DFT results

AlBN2 in R3m, rhombohedral, at 6 gigapascals
functional: LAK
volume per atom: 8.1 Å^3/atom

zinc hexafluorotitanate in C2/m, monoclinic
functional: DFT-PBEsol
E_f: -3.01 eV per atom

Ti-Mo compound TiMo3 in P4/mmm, tetragonal
functional: r²SCAN+D3(BJ)-ATM
E_f: -0.09 eV per atom

Al5N2P2As in Imm2, orthorhombic
functional: DFT-r2SCAN
static dielectric constant κ: 11.3

thallium tantalum telluride Tl3TaTe4 in I-43m, cubic
functional: DFT (LDA)
volume per atom: 33.1 Å^3/atom

Sc4AsSbBi2 in P2/m, monoclinic
functional: rev-vdW-DF2
remark: doubtful: it includes the strain energy of another functional's geometry
E_f: -0.93 eV per atom

B2 MnPd, (001)-plane biaxial strain: -2.4%
functional: DFT-HSE06
remark: not the ground state
total magnetic moment per atom: 2.39 μ_B/atom

Ba3GeO in Imma, orthorhombic
functional: WC
volume per atom: 29.9 Å^3/atom

Ca4BiTe2Cl in I4/mmm, tetragonal
functional: PET-OMAD-S (machine-learned potential)
single-crystal elastic constant C44: 16.42 GPa
VRH Poisson's ratio: 0.232
polycrystalline P-wave velocity: 3.751 km s⁻¹
transverse acoustic velocity v_T in polycrystalline form: 2.215 km s⁻¹
Debye temperature from elastic constants: 233.9 K

Si3Ge7 in R3m, rhombohedral
functional: DFT-HSE06
volume per atom: 22.0 Å^3/atom

Ti2GaAl3 in R-3m
functional: DFT-PBEsol
volume per atom: 15.5 Å^3/atom

Fe2AlSi2 in P-3m1
functional: OFR2
E_f: -0.28 eV per atom

Y-Au-Ag-In compound YAuAgIn in F-43m, cubic
functional: optB86b-vdW
volume per atom: 20.8 Å^3/atom

barium oxide in P63/mmc, hexagonal, input structure: wurtzite (B4)
functional: DFT-r2SCAN
theoretical density: 5.118 g cm⁻³
average nearest-neighbor distance ⟨d_NN⟩: 2.620 angstrom
length of lattice vector a: 4.539 angstrom
unit-cell parameter c: 5.577 angstrom
d_min(Ba–any atom): 2.620 angstrom
observed: BaO (Fm-3m): density = 5.992 g/cm³

Nb-Ta-W-Mo compound NbTaWMo in Cmm2, orthorhombic
functional: DFT-r2SCAN
λ: 0.395
electron mean free path at 300 K: 10.71 nm

V2W in I4/mmm
functional: DFT-r2SCAN
density of states N(E) averaged over approximately E_F ± 0.2 eV: 1.137 states/eV per atom
mean magnitude of the group velocity on the Fermi surface: 4.257 10⁵ m/s
direction-averaged Drude plasma frequency: 7.037 eV
in-plane Drude plasma frequency: 7.441 eV
Drude plasma energy ħω_p along the c axis: 6.150 eV
bulk resistivity × MFP, directional mean: 5.122 10⁻¹⁶ Ω m²

Ti2Nb2N3 in I4/mmm, on the lattice of Ti2Mo2N3
functional: DFT-PBEsol
ρ(300 K): 22.5 micro-ohm cm

γ-TiCu, (110)-plane biaxial strain: -1.5%
functional: DFT-HSE06
calculated bandgap: 0.00 eV

SrPdMnGe2 in F222
functional: PBEsol+SOC
density of states N(E) averaged over approximately E_F ± 0.4 eV: 0.556 states/eV per atom
maximum spin magnetic moment on a single atom: 3.138 μ_B
maximum on-site orbital magnetic moment (absolute value): 0.007 μ_B

B2PAs in P-4m2, tetragonal, at 4 gigapascals
functional: PET-MAD-S 1.6 (machine-learned potential)
volume per atom: 12.3 Å^3/atom

Zr3Sn in Pm-3m
functional: r²SCAN-L
density of states N(E) averaged over approximately E_F ± 0.2 eV: 1.202 states/eV per atom
mean magnitude of the group velocity on the Fermi surface: 2.870 10⁵ m/s

Zr-Ag-Ga compound Zr4AgGa in I422, tetragonal, uniaxial strain ∥ [100]: -2.4%, transverse dimensions constant
functional: DFT-r2SCAN
remark: without LO-TO splitting
highest-frequency Γ mode without LO–TO splitting: 263 cm⁻¹

Cu2ZnIn2Se4S in Cm, monoclinic
functional: SevenNet-0 (machine-learned potential)
volume per atom: 24.3 Å^3/atom

lead silicide Pb3Si5 in R3m, rhombohedral
functional: MACE-MPA-0 (machine-learned potential)
volume per atom: 27.8 Å^3/atom

Hf4S3Se3Te2 in P3m1
functional: rVV10
density of states N(E) averaged over approximately E_F ± 0.4 eV: 0.249 states/eV per atom
Voigt–Reuss–Hill shear modulus: 18.39 GPa
E_VRH: 46.70 GPa
single-crystal elastic constant C11: 100.8 GPa
single-crystal elastic constant C12: 21.54 GPa
single-crystal elastic constant C13: 12.56 GPa

hexagonal hafnium diboride, +2% uniaxial deformation along [1-100]
functional: rVV10
remark: without LO-TO splitting
highest-frequency Γ mode without LO–TO splitting: 790 cm⁻¹

In4PN2Sb in Pm, monoclinic
functional: SCAN
density of states N(E) averaged over approximately E_F ± 0.4 eV: 0.153 states/eV per atom

SiBiTe3 in R-3, rhombohedral
functional: r²SCAN+D3(BJ)-ATM
remark: without LO-TO splitting
highest-frequency Γ mode without LO–TO splitting: 495 cm⁻¹

epsilon-iron, +2.25% shear, axes [0001] and [1-100]
functional: DFT-PBEsol
density of states N(E) averaged over approximately E_F ± 0.2 eV: 1.185 states/eV per atom
mean magnitude of the group velocity on the Fermi surface: 3.749 10⁵ m/s
energy difference ΔE with respect to the unstrained lattice: 2.920 meV/atom
τ_shear: 4.232 GPa

LiScSTe in Cc, monoclinic
functional: DFT (LDA)
remark: doubtful: it includes the strain energy of another functional's geometry
E_f: -1.30 eV per atom

Pt-Hg compound Pt3Hg2 in P-3m1, trigonal
functional: LAK
remark: doubtful: it includes the strain energy of another functional's geometry
E_f: 0.35 eV per atom

AgCuZnGeTe4 in I-4, tetragonal, (001)-plane biaxial strain: -0.75%
functional: DFT (LDA)
calculated bandgap: 0.00 eV